Calculated properties

At the DFT (r2SCAN) level, a nanosheet of Mg₂SiSe₆S (strained -1.5% along both in-plane axes) (remark: doubtful: the cells may differ in a second way, such as a distortion that only some of them made, so their differences needn't come from the stated change) shows a valence band maximum below the vacuum level of 6.2 eV. At the PBE0@PBE level, a nanosheet of AsSbSTe₂ shows a valence band maximum below the vacuum level of 5.5 eV.